Formula & Case & Method & Remark & Ferroelectric switching barrier [meV per formula unit] \\
\hline
wurtzite AlN containing 8.33 at.% yttrium relative to total cations & (0001)-oriented film at -3% epitaxial strain, biaxial, one Al$_{44}$Y$_{4}$N$_{48}$ special quasirandom structure, uniform switching through the hexagonal layered (h-BN-type) phase & HSE06 on r2SCAN+rVV10 geometries & not checked against measurements; the band's highest image may be no saddle & 616.3 \\